DFT results

Crystal; Space group; System; Functional; Theoretical lowest direct band-gap energy E_dir [eV]
potassium lanthanum sulfide; R-3m, #166; at a pressure of 4.5 GPa; HSE06@PBE; 3.617